First-principles data

optB88-vdW predicts that tetragonal PbGe4 (space group I-4m2, no. 119) (+1.2% biaxial strain in the (001) plane) has a ΔE vs. the undeformed cell of 1.770 meV per atom and an average in-plane stress (tensile positive) of 0.758 GPa.
WC predicts that GaNbC2 (space group P63mc) (+1.5% biaxial strain in the (11-20) plane) has a ΔE vs. the undeformed cell of 4.418 meV per atom and an average in-plane stress (tensile positive) of 3.580 GPa.
MACE-MPA-0 (machine-learned potential) predicts that cubic CoNi3Si8 (space group Pm-3m, no. 221) (+1.5% biaxial strain in the (001) plane) has a ΔE vs. the undeformed cell of 3.464 meV per atom and an average in-plane stress (tensile positive) of 2.748 GPa.
PET-OMAD-S (machine-learned potential) predicts that ZrCuPb (space group P63/mmc) (+1.2% biaxial strain in the (0001) plane) has a ΔE vs. the undeformed cell of 3.038 meV per atom and an average in-plane stress (tensile positive) of 2.045 GPa.
Stillinger-Weber (force field) predicts that orthorhombic Zn5Se3Te2 (space group Imm2, no. 44) (+2% uniaxial strain along [001]) has a ΔE vs. the undeformed cell of 2.006 meV per atom and a σ_uniaxial (tensile > 0) of 1.305 GPa.
PBEsol gives rutile WO2 (space group P42/mnm) (-3% biaxial strain in the (110) plane) (remark: doubtful) a ΔE vs. the undeformed cell of 54.50 meV per atom.
MACE-MPA-0 (machine-learned potential) gives orthorhombic SiO2 (space group Ama2, no. 40) (-1% biaxial strain in the (100) plane) a ΔE vs. the undeformed cell of 0.603 meV per atom and an average in-plane stress (tensile positive) of -0.619 GPa.
PBEsol gives rhombohedral Sn2SSe (space group R-3m, no. 166) (-0.5% biaxial strain in the (11-20) plane) a ΔE vs. the undeformed cell of 0.453 meV per atom and an average in-plane stress (tensile positive) of -0.501 GPa.
r2SCAN predicts that orthorhombic Ti2S3O (space group Amm2, no. 38) (-1.6% uniaxial strain along [010]) (remark: doubtful: it includes the strain energy of another functional's geometry) has a ΔE vs. the undeformed cell of 5.595 meV per atom.
EDIP (force field) predicts that 8H-SiC (+1.5% biaxial strain in the (10-10) plane) has a ΔE vs. the undeformed cell of 6.982 meV per atom and an average in-plane stress (tensile positive) of 7.057 GPa.
MACE-MPA-0 (machine-learned potential) predicts that tetragonal Mn3Ru3In2C2 (space group P4mm, no. 99) (+3.6% shear strain between [001] and [110]) has a ΔE vs. the undeformed cell of 4.013 meV per atom and a τ of 2.691 GPa.
PBE+D3(BJ) gives SnCdTe2 (space group R3m) (+1.5% shear strain between [1-100] and [11-20]) a ΔE vs. the undeformed cell of 0.288 meV per atom and a τ of 0.183 GPa.